Calculated properties

CaCo₂P₂ in No. 139 by HSE06 → calculated band gap 0.00 eV
AuRhS₂ in No. 166 by PBEsol+DMFT → calculated band gap 0.98 eV
HgMn₃Te₄ in No. 1, under uniaxial strain of +1.5% in the [010] direction by PBEsol+DMFT → calculated band gap 0.96 eV
Cu₂MgO₂Se₂Sr₂ in No. 139 by MACE-MPA-0 (machine-learned potential) (remark: without LO-TO splitting) → highest zone-center phonon frequency 549 cm-1
NiAs-type titanium monosulfide, biaxially strained by -2.4% in the (10-10) plane, cell otherwise fixed by r2SCAN+rVV10 (remark: doubtful: the average over energy may be far from the value at the Fermi level itself, and can even change the other way) → density of states within about 0.2 eV of the Fermi level 0.571 states/eV per atom
CaZnPH in R-3m by rev-vdW-DF2 → mean electron effective mass 0.44 m_e
BaCa₂P₂ in No. 164, under uniaxial strain of -1.5% in the [11-20] direction by HSE06 → calculated smallest direct gap 2.216 eV, energy relative to the unstrained cell 1.345 meV/atom, uniaxial stress, positive in tension -0.840 GPa
GaN₆Sc₃Y₂ in No. 156, in the unit cell of Sc₃In₂GaN₆ by rev-vdW-DF2 → calculated band gap 1.86 eV